Computed values

monoclinic C2H6Zn (P21/c), at 3 GPa | DD-r²SCANH | theoretical E_g^dir: 7.051 eV
Al2S3 (I41md), on the lattice of Al2Se3 | WC | theoretical E_g^dir: 2.842 eV [experiment: unstrained Al2S3 (α, P61): band gap = 4.1 eV (300 K)]
tetragonal Cs2CuBrCl6 (I4/mmm), +3% shear strain between [001] and [100] | HSE | theoretical E_g^dir: 1.547 eV | orientationally averaged effective hole mass (harmonic average): 0.997 m_0 | energy relative to the unstrained structure: 0.130 meV/atom | τ_shear: 0.053 GPa
rhombohedral Rb2KAg3Sb2 (R-3m) | evGW@r²SCAN | theoretical E_g^dir: 2.151 eV
Pb5S2Se2Te (C2/m) | GW (G0W0 from HSE06) | theoretical E_g^dir: 0.859 eV
Li4Co3IrTe8 (R-3m) | r²SCAN (remark: doubtful: the gap is so narrow that the bands may be crossed or inverted) | theoretical E_g^dir: 0.558 eV
monoclinic K4Ag3AuZr2S8 (C2), -0.8% uniaxial strain along [001] | HSE | theoretical E_g^dir: 2.653 eV
bixbyite In2O3 (Ia-3), +0.75% biaxial strain in the (111) plane | HSE | theoretical E_g^dir: 2.518 eV [experiment: unstrained In2O3 (cubic, Ia-3): band gap = 2.8 eV]